Simulation summary

Mo3Fe3Ge2 (Pmmm) was studied in SevenNet-0 (machine-learned potential) (remark: doubtful: it relaxed to a cell whose proportions differ from the given one's by over 8%), where its formation energy equals -0.09 eV/atom.

monoclinic ordered In0.25Ga0.75Te0.5Se0.25S0.25 (Cm) was studied in rev-vdW-DF2 (remark: doubtful: the gap is so narrow that the bands may be inverted), where its hole mass (harmonic mean over directions) equals 0.262 m_e.

A (100) slab of monoclinic CoGe (thickness t = 17.4 Å) was studied in DFT-PBE, where its mean distance to the nearest neighbour equals 2.382 Å, its distance between the film's outermost nuclei equals 16.00 Å and its shortest distance between two atoms equals 2.307 Å.

A 2D sheet of rhombohedral InSe (R3m) (number of layers: 1) was studied in GLLB-SC, where its electron effective mass equals 0.21 m_e.

A (001) slab of monoclinic RhSi (P21/c) (thickness t = 7.7 Å) was studied in DFT-PBE, where its work function equals 4.60 eV.

Bismuth substituting for germanium (Bi_Ge) (site 2 of 2) in monoclinic ordered Ge0.75Si0.25O2 (C2) (with 16.7% bismuth) was studied in DFT-r2SCAN, where its lattice constant a equals 7.229 Å, its lattice constant b equals 7.041 Å, its lattice constant c equals 7.453 Å, its mean distance from the doped site to its 4 nearest neighbours equals 2.107 Å and its change in volume per atom equals 8.713 %.

The (100) surface of LaIr2As2 (P4/nmm) (4.3 Å film) was studied in PW91, where its work function equals 4.04 eV.

Arsenic substituting for sulfur (As_S) (next to 2 Mo and 1 Re) in orthorhombic MoReS2Te2 (Imm2) (on 1 of 8 sublattice sites) was studied in revTPSS, where its density of states within about 0.4 eV of the Fermi level equals 0.451 states/eV per atom.

1T-HfS2 (P-3m1) was studied in PBE+D3(BJ), where its lattice constant a equals 3.598 Å and its lattice constant c equals 5.757 Å. When it is measured, a = 3.635, c = 5.837 Å (octahedral coordination).

A sheet of In4TeS3 was studied in DFT-PBEsol (remark: doubtful), where its electron affinity equals 3.77 eV.

The (11-20) surface of GaAlO3 (R3c) (9.8 Å film) was studied in DFT-PBE (remark: doubtful: it includes the strain energy of another functional's geometry), where its surface energy equals 1.76 J/m2.

F substituting for N (next to 6 Ti) in HfTi2N3 (P-3m1) (1 in 12) was studied in PET-MAD-S 1.6 (machine-learned potential), where its substitution energy equals -0.13 eV.